Calculated properties

crystal	system	functional	remark	core-level O 1s binding energy (from the vacuum level of the adsorbate-free surface, calibrated to one measured line) [eV]	core-level O 1s binding-energy shift (relative to the substrate's own line) [eV]	initial-state part of the O 1s shift (relative to the substrate's own line) [eV]	final-state (screening) part of the O 1s shift (relative to the substrate's own line) [eV]
OH-terminated α-cristobalite SiO2(101) bearing 4.9 single Si–OH groups per square nanometer	O atom (in C6H17N2OZr; bonded to H and Zr; accepting an H bond from O) of the adsorbed product of the step O-Zr(NEtMe)3* + H2O → O-Zr(NEtMe)2(OH)* + HNEtMe (earlier: Zr(NEtMe)4 binds at O-H and loses NEtMe as HNEtMe), adsorption density 0.61 nm⁻²	r2SCAN ΔSCF on r2SCAN+rVV10 geometries	its lab check passed, but had no case like this; the product may have lower forms	536.98	-0.99	-0.74	-0.25